Computed values

compound; system; theory; remark; Ga 1s BE shift (initial state only) vs. mean Ga BE of the defect-free film [eV]; Ga 1s BE shift (initial state only, same atom, defective minus pristine) [eV]
non-crystalline In–Ga–Zn oxide with [In]:[Ga]:[Zn] = 2:1:3; "Ga atom (bonded to 4 O; to 5 O without the defect; 2.38 Å from the defect) at an O vacancy (charge 0; the missing O was bonded to 2 In, 1 Ga and 1 Zn; nearest metals In at 1.9 Å, In at 2.2 Å, Ga at 2.4 Å, Zn at 3.0 Å and Zn at 3.4 Å)"; r2SCAN meta-GGA; "not checked against measurements; a learned potential made the glass; includes a lasting rearrangement of the glass; with the core hole its sign may differ"; 0.01; 0.17
amorphous indium-gallium oxide (1:2 In:Ga); "Ga atom (bonded to 4 O; 2.80 Å from the defect) at interstitial H (charge +1; as a hydroxyl; nearest metals Ga at 2.3 Å, In at 2.5 Å, Ga at 2.7 Å, Ga at 2.8 Å and In at 3.1 Å)"; r2SCAN meta-GGA; "not checked against measurements; a learned potential made the glass; without the cell's charged background, about 0.2 eV higher per unit of positive charge; with the core hole its sign may differ"; 0.22; -0.04